Compound & Space group & System & Method & Result \\
\hline
Hg$_{5}$Se$_{3}$Te$_{2}$ & Imm2, #44 & pressure: 2 GPa & r²SCAN & longest Hg–neighbour distance in the first coordination sphere 2.845 Å; volumetric strain -4.025 % \\
Nb6InGa & Pm-3 & +1.2% uniaxial strain along [111] & r²SCAN & uniaxial stress (tension positive) 0.772 GPa \\
TaNbSe & I4mm, #107 & - & mTASK & density of electronic states g(E) within roughly 0.4 eV on either side of the Fermi level 0.486 states/eV per atom \\
SrAg$_{2}$SiTe$_{3}$Se & P1, #1 & - & r²SCAN & ΔH$_{f}$ -0.64 eV per atom \\